Calculations on CoB [Cmcm] with PBEsol+DMFT yield a largest screened d-shell local moment in the paramagnetic phase of 0.098 Bohr magnetons, a maximum equal-time d-shell moment of 1.410 Bohr magnetons and a mass enhancement m*/m of 1.310.

With PBEsol+DMFT, we obtain for CsIn2NbTe4 [No. 121] a largest screened d-shell local moment in the paramagnetic phase of 0.004 Bohr magnetons and a maximum equal-time d-shell moment of 1.738 Bohr magnetons.

Calculations on 2H-MoTe2 [No. 194] (+2% uniaxial strain along [11-20]) with PBEsol+DMFT yield a largest screened d-shell local moment in the paramagnetic phase of 0.000 Bohr magnetons and a maximum equal-time d-shell moment of 1.791 Bohr magnetons.

With PBEsol+DMFT, we obtain for RuNi3Al4 [No. 229] a largest screened d-shell local moment in the paramagnetic phase of 0.101 Bohr magnetons, a maximum equal-time d-shell moment of 1.349 Bohr magnetons and a mass enhancement m*/m of 1.160.

With PBEsol+DMFT, we obtain for BaAlNiGe2 [No. 22] a largest screened d-shell local moment in the paramagnetic phase of 0.052 Bohr magnetons, a maximum equal-time d-shell moment of 0.978 Bohr magnetons and a mass enhancement m*/m of 1.161.

With PBEsol+DMFT, we obtain for HfMoGe4 [C2/m] a largest screened d-shell local moment in the paramagnetic phase of 0.049 Bohr magnetons, a maximum equal-time d-shell moment of 1.744 Bohr magnetons and a mass enhancement m*/m of 1.030.

Calculations on LuCoC2 [No. 38] with PBEsol+DMFT yield a largest screened d-shell local moment in the paramagnetic phase of 0.127 Bohr magnetons, a maximum equal-time d-shell moment of 1.421 Bohr magnetons and a mass enhancement m*/m of 1.257.

Calculations on D022 VNi3 [No. 139] with PBEsol+DMFT yield a largest screened d-shell local moment in the paramagnetic phase of 0.266 Bohr magnetons, a maximum equal-time d-shell moment of 1.908 Bohr magnetons and a mass enhancement m*/m of 1.413.

Calculations on HfTi2SiC4 [No. 156] with PBEsol+DMFT yield a largest screened d-shell local moment in the paramagnetic phase of 0.042 Bohr magnetons and a maximum equal-time d-shell moment of 1.477 Bohr magnetons.

With PBEsol+DMFT, we obtain for TiTe2 [P63mc] a largest screened d-shell local moment in the paramagnetic phase of 0.114 Bohr magnetons, a maximum equal-time d-shell moment of 1.542 Bohr magnetons and a mass enhancement m*/m of 1.153.

Calculations on Ru2Ir [No. 194] with PBEsol+DMFT yield a largest screened d-shell local moment in the paramagnetic phase of 0.089 Bohr magnetons, a maximum equal-time d-shell moment of 1.584 Bohr magnetons and a mass enhancement m*/m of 1.127.

Calculations on VZn5 [P2/m] (on the lattice of ZrZn5) with PBEsol+DMFT yield a largest screened d-shell local moment in the paramagnetic phase of 2.617 Bohr magnetons and a maximum equal-time d-shell moment of 3.146 Bohr magnetons.

With PBEsol+DMFT, we obtain for TaPd2P2 [No. 164] (on the lattice of ZrPd2P2) a largest screened d-shell local moment in the paramagnetic phase of 0.020 Bohr magnetons, a maximum equal-time d-shell moment of 0.782 Bohr magnetons and a mass enhancement m*/m of 1.024.

With PBEsol+DMFT, we obtain for Hf2TiAl [No. 123] a largest screened d-shell local moment in the paramagnetic phase of 0.226 Bohr magnetons, a maximum equal-time d-shell moment of 1.639 Bohr magnetons and a mass enhancement m*/m of 1.110.

Calculations on MgLaMn2Al [No. 22] with PBEsol+DMFT yield a largest screened d-shell local moment in the paramagnetic phase of 1.648 Bohr magnetons, a maximum equal-time d-shell moment of 2.505 Bohr magnetons and a mass enhancement m*/m of 2.933.

With PBEsol+DMFT, we obtain for MnIr2 [No. 65] (+2.4% uniaxial strain along [010]) a largest screened d-shell local moment in the paramagnetic phase of 2.708 Bohr magnetons and a maximum equal-time d-shell moment of 3.157 Bohr magnetons.

With PBEsol+DMFT, we obtain for VCu4 [No. 12] (remark: not the ground state) a largest screened d-shell local moment in the paramagnetic phase of 1.802 Bohr magnetons and a maximum equal-time d-shell moment of 2.538 Bohr magnetons.

Calculations on TaRuPt4 [No. 216] (on the lattice of TaRuNi4) with PBEsol+DMFT yield a largest screened d-shell local moment in the paramagnetic phase of 0.317 Bohr magnetons, a maximum equal-time d-shell moment of 1.487 Bohr magnetons and a mass enhancement m*/m of 1.204.

With PBEsol+DMFT, we obtain for CuPdP [F-43m] a largest screened d-shell local moment in the paramagnetic phase of 0.029 Bohr magnetons, a maximum equal-time d-shell moment of 0.780 Bohr magnetons and a mass enhancement m*/m of 1.022.

With PBEsol+DMFT, we obtain for L12 Ni3Ge (-0.8% uniaxial strain along [111]) a largest screened d-shell local moment in the paramagnetic phase of 0.084 Bohr magnetons, a maximum equal-time d-shell moment of 1.004 Bohr magnetons and a mass enhancement m*/m of 1.545.

Calculations on ordered Hf0.5Ti0.5Au [No. 99] (at 5 GPa) with PBEsol+DMFT yield a largest screened d-shell local moment in the paramagnetic phase of 0.061 Bohr magnetons, a maximum equal-time d-shell moment of 1.645 Bohr magnetons and a mass enhancement m*/m of 1.086.

Calculations on Co2Al2GaSi [No. 74] with PBEsol+DMFT yield a largest screened d-shell local moment in the paramagnetic phase of 0.175 Bohr magnetons, a maximum equal-time d-shell moment of 1.337 Bohr magnetons and a mass enhancement m*/m of 1.300.

Calculations on rock-salt NbC with PBEsol+DMFT yield a largest screened d-shell local moment in the paramagnetic phase of 0.060 Bohr magnetons, a maximum equal-time d-shell moment of 1.654 Bohr magnetons and a mass enhancement m*/m of 1.058.

Calculations on Ru4PtAl5 [No. 123] with PBEsol+DMFT yield a largest screened d-shell local moment in the paramagnetic phase of 0.132 Bohr magnetons, a maximum equal-time d-shell moment of 1.396 Bohr magnetons and a mass enhancement m*/m of 1.170.